Computed values

With r2SCAN, we obtain for O8P2SnSrZn in P-1, triclinic a bulk modulus of 37.9 GPa.
Calculations on O12SrW4 in Im-3m, cubic with r2SCAN+U yield a bulk modulus of 244 GPa.
With r2SCAN+rVV10, we obtain for Bi2Ca2SSc2 in I4/mmm, tetragonal a bulk modulus of 52.2 GPa.
Calculations on K2PrZr(PO4)3 in P213 with r2SCAN yield a bulk modulus of 60.9 GPa.